DFT results

Ru(cyclo[C(C(CH3)2)CHCHC(CH3)CHCH])(chd) adsorbed on Ru(10-11), chd: 1,3-cyclohexadiene / optB88-vdW//rev-vdW-DF2 (remark: the same calculation in rev-vdW-DF2 missed its lab check) / formation energy (against Ru(s), CH4(g) and H2(g)) 11.70 eV
near-interfacial germanium vacancy in a SiO2/Si0.75Ge0.25 heterostructure ((001) orientation, Si0.75Ge0.25 strained to match Si), 7.7 Å into the Si0.75Ge0.25 from interface 1, at a site bonded to 1 Ge + 3 Si, Fermi level at the VBM of Si0.75Ge0.25, against Ge / HISS (remark: one site in one model; not converged with the cell's size; not checked against measurements) / formation energy (charge -1) 4.96 eV / formation energy (charge -2) 5.97 eV
C adatom on CO-precovered, Si-terminated CoSi2(111) (3.6 CO per nm²), slab cell with a surface area of 1.12 nm² / rev-vdW-DF2 (remark: this method missed its lab check on clean surfaces) / formation energy (against CH4(g) and H2(g)) 3.59 eV
interstitial F in amorphous In-Ga-Zn oxide (In:Ga:Zn = 1:3:6), at a site where it rests at charge -1 as a fluoride ion, with F bonded to In at 2.13 Å, In at 2.21 Å, Fermi level at the conduction band minimum, against ½F2 / HSE06 (relaxed in HSE06) (remark: a learned potential made the glass; not checked against measurements; one site in one model) / formation energy (charge -1) -4.27 eV
hole-induced peroxide defect (self-trapped holes, net charge +2) in amorphous InGaZnO4 generated by melt quenching at 3 K/ps, in a few-Å radius around an O site at the VB edge (original nearest neighbors Ga 1.82 Å, Zn 1.89 Å, Zn 1.90 Å), EF at the CB edge, perfect film as reference / r2SCAN meta-GGA (remark: a learned potential made the glass; not checked against measurements, and a related check on crystals missed; one site in one model) / formation energy (charge +2) 3.09 eV
Al3Sc in Pm-3m, neutral Al monovacancy, Δμi ≤ 0 and vacancy E_f ≥ 0 as the only bounds on the rich limits, no limits from other compounds / optB86b-vdW on r²SCAN geometries (remark: not checked against measurements) / formation energy (Al-rich) 1.45 eV / formation energy (Sc-rich) 0.81 eV
Al(CH3) on Mo(110) / optB88-vdW//rev-vdW-DF2 (remark: the same calculation in rev-vdW-DF2 missed its lab check) / formation energy (against Al(s), CH4(g) and H2(g)) -0.73 eV
Rh in Fm-3m, Rh vacancy / RPBE (remark: the same calculation in r2SCAN missed its lab check on diffusion in compounds, but not in pure metals) / formation energy 1.68 eV
nitrogen substituting for oxygen in amorphous indium gallium zinc oxide (In:Ga:Zn = 5:1:3), site-averaged, Fermi level at the conduction band minimum (n-type limit), ½N2 and ½O2 references / HISS (remark: a learned potential made the glass; not checked against measurements, and a related check on crystals missed) / formation energy (charge +1) 5.83 eV / formation energy (charge -1) 4.02 eV
CH2NC adsorbed on Ru/Si-terminated CsCl-type RuSi(110) / RPBE//rev-vdW-DF2 (remark: the same calculation in rev-vdW-DF2 missed its lab check) / formation energy (against CH4(g), NH3(g) and H2(g)) 4.56 eV
interstitial O in amorphous In-Ga-Zn-O with an In:Ga:Zn atomic ratio of 1:1:2, at a site where it rests at charge 0 as a peroxide ion, with O bonded to Ga at 2.14 Å, Zn at 2.16 Å, In at 2.22 Å, and O bonded to Ga at 1.91 Å, Zn at 2.10 Å, Zn at 2.11 Å, Fermi level at the conduction band minimum, against ½O2 / r2SCAN meta-GGA (remark: a learned potential made the glass; not checked against measurements, and a related check on crystals missed; a single hole may be bound too weakly; one site in one model) / formation energy (charge -1) 0.43 eV
NbCp(CO)3 adsorbed on Si-terminated NbSi2(10-12) / r²SCAN+rVV10//rev-vdW-DF2 (remark: the same calculation in rev-vdW-DF2 missed its lab check; the surface itself rearranges) / formation energy (against Nb(s), CH4(g), H2O(g) and H2(g)) 9.94 eV
Si(CH3)(N(C(CH3)(NCH(CH3)2))(CH(CH3)2)) adsorbed on Co(0001) / RPBE//rev-vdW-DF2 (remark: the same calculation in rev-vdW-DF2 missed its lab check) / formation energy (against CH4(g), SiH4(g), NH3(g) and H2(g)) 9.05 eV
CH3NHCH2C on Ni(111) / rev-vdW-DF2 (remark: this method missed its lab check) / formation energy (against CH4(g), NH3(g) and H2(g)) 2.52 eV
adsorbed MoO on Si-terminated Mo3Si(110) / rev-vdW-DF2 (remark: this method missed its lab check) / formation energy (against Mo(s), H2O(g) and H2(g)) -0.09 eV
F on O's site in amorphous In-Ga-Zn oxide (In:Ga:Zn = 10:1:1), at an O site originally bonded to In at 2.15 Å, In at 2.15 Å, In at 2.21 Å, In at 2.21 Å, Fermi level at the conduction band minimum, against ½F2 and ½O2 / DD-PBE0 (remark: a learned potential made the glass; not checked against measurements; one site in one model) / formation energy (charge +1) -0.52 eV / formation energy (charge -1) 2.73 eV
adsorbed SiBrCl2 on Si-terminated Mo5Si3(110) / optB88-vdW//rev-vdW-DF2 (remark: the same calculation in rev-vdW-DF2 missed its lab check) / formation energy (against HCl(g), SiH4(g), HBr(g) and H2(g)) -3.66 eV
(O2)_i in a-InZnO (In:Zn = 1:1), at a site beside a void where it rests at charge -1 as a superoxide ion, with O bonded to Zn at 1.99 Å, Zn at 2.09 Å, and O bonded to Zn at 2.32 Å, In at 2.41 Å, Fermi level at the conduction band minimum, against O2 gas / HISS (remark: a learned potential made the glass; not checked against measurements, and a related check on crystals missed; without dispersion; one site in one model) / formation energy (charge -1) 0.85 eV
CN on Si-terminated TiSi(210) (b < c < a setting) / optB88-vdW//rev-vdW-DF2 (remark: the same calculation in rev-vdW-DF2 missed its lab check) / formation energy (against CH4(g), NH3(g) and H2(g)) 1.88 eV
AlH(CH3) adsorbed on the Al/Co termination of CoAl(110) / r²SCAN+rVV10//rev-vdW-DF2 (remark: the same calculation in rev-vdW-DF2 missed its lab check; the slab's lower magnetic state isn't used) / formation energy (against Al(s) and CH4(g)) -1.77 eV
CH3CCHC(CH2)O adsorbed on Co/Si-terminated CoSi(100) / optB88-vdW//rev-vdW-DF2 (remark: the same calculation in rev-vdW-DF2 missed its lab check) / formation energy (against CH4(g), H2O(g) and H2(g)) 4.36 eV
interstitial F in amorphous In-Ga-Zn-O with an In:Ga:Zn atomic ratio of 4:1:1, fluoride site at q = -1, F–In bond lengths 2.08, 2.15 and 2.26 Å, EF at the CBM, referenced to ½F2 / HISS (remark: a learned potential made the glass; not checked against measurements; one site in one model) / formation energy (charge -1) -3.43 eV
IrF on C-precovered Ir(111) (3.9 C/nm²), slab cell with a surface area of 1.03 nm² / r²SCAN+rVV10//rev-vdW-DF2 (remark: the same calculation in rev-vdW-DF2 missed its lab check on clean surfaces; the search may have missed a lower arrangement of the layer) / formation energy (against Ir(s), HF(g) and H2(g)) 0.64 eV / change in adsorption energy from the clean surface (positive if weaker) -0.02 eV
CH2OH adsorbed on Al-terminated theta-CuAl2(001) / optB88-vdW//rev-vdW-DF2 (remark: the same calculation in rev-vdW-DF2 missed its lab check) / formation energy (against CH4(g), H2O(g) and H2(g)) 0.68 eV